Calculated properties

When Mg$_5$ZnO$_6$ (#157) (+2% biaxial strain in the (10-10) plane) is calculated with HSE06@PBE, the calculated E$_g$ is 4.66 eV.
We ran DFT (PBEsol) on FePd (#166) and found that its cell volume per atom is 13.3 A^3/atom.
When Li$_2$TaNbO$_6$ (#38) is calculated with HSE06@PBE, the calculated E$_g$ is 5.35 eV.
When β-CuCl (-3% biaxial strain in the (0001) plane) is calculated with GFN1-xTB (tight binding), the lowest optical phonon frequency at Γ (imaginary shown as negative) is 51.36 1/cm.